{"compound": "nonpolar o-phase (Pbcn) Hf₀.₅Zr₀.₅O₂ (011) film with 3 layers of metal ions and vacuum on both sides", "system": "indices defined for lattice constants 4.9, 5.7, 5.2 Å, hafnium and zirconium occupying alternate planes, nothing adsorbed", "method": "r2SCAN+rVV10", "remark": "not checked against measurements; it may have no barrier to the lower form; only metastable", "spacing between cation layers 1 and 2 (counted from the face with the higher vacuum level) [Å]": 1.762, "spacing between cation layers 2 and 3 (counted from the face with the higher vacuum level) [Å]": 1.763}
{"compound": "a free-standing (011) film of 8 cation layers cut from monoclinic (P21/c) ZrO2", "system": "with 3 × (O replaced by 2 F) on each face per 38 Å² cell", "method": "r2SCAN+rVV10", "remark": "not checked against measurements", "spacing between cation layers 1 and 2 (counted from the surface, mean of both faces) [Å]": 1.619, "spacing between cation layers 2 and 3 (counted from the surface, mean of both faces) [Å]": 2.083, "spacing between cation layers 3 and 4 (counted from the surface, mean of both faces) [Å]": 1.644, "spacing between cation layers 4 and 5 (counted from the surface, mean of both faces) [Å]": 2.069}
{"compound": "free-standing (101) slab of polar orthorhombic (Pca21) HfO₂ with 12 cation layers", "system": "P ∥ c, 1×2 cell, 1 O²⁻ moved (P− face → P+ face) per 73 Å²", "method": "r2SCAN+rVV10", "remark": "not checked against measurements", "spacing between cation layers 1 and 2 (counted from the polarization's positive face) [Å]": 1.443, "spacing between cation layers 2 and 3 (counted from the polarization's positive face) [Å]": 1.984, "spacing between cation layers 3 and 4 (counted from the polarization's positive face) [Å]": 1.791, "spacing between cation layers 4 and 5 (counted from the polarization's positive face) [Å]": 1.809, "spacing between cation layers 5 and 6 (counted from the polarization's positive face) [Å]": 1.809, "spacing between cation layers 6 and 7 (counted from the polarization's positive face) [Å]": 1.814}